crystal; symmetry; system; theory; ΔE vs. the undeformed cell [meV per atom]; uniaxial stress (tension positive) [GPa]
SnSi7C8; P3m1; -1% uniaxial strain along [0001]; MACE-MPA-0+D3(BJ) (machine-learned potential); 1.717; -5.058